DFT results

r2SCAN predicts that a pair of substitutional tungsten (replacing molybdenum) and interstitial hydrogen atoms in Mo [Im-3m] (108-site supercell, 3.62 Å apart, sharing 1 host neighbour, H beside 4 Mo) (remark: not checked against measurements) has a binding energy (positive for attraction) of -0.002 eV.
RPBE on rescaled r²SCAN geometries predicts that a pair of substitutional silicon (replacing ruthenium) and interstitial hydrogen atoms in Ru [P6₃/mmc] (96-site supercell, 4.46 Å apart, sharing 1 host neighbour, H beside 6 Ru) (remark: not checked against measurements) has a binding energy (positive for attraction) of 0.004 eV.